Computed values

Ti3Nb2Rh [Cmmm, no. 65]; DFT-r2SCAN; interband ε2 (3 eV): 18; interband ε2 (5 eV): 9.9
CrSnSbO6 [P-31c, no. 163]; r2SCAN+U; distance to the next valence band of its spin: 0.02 eV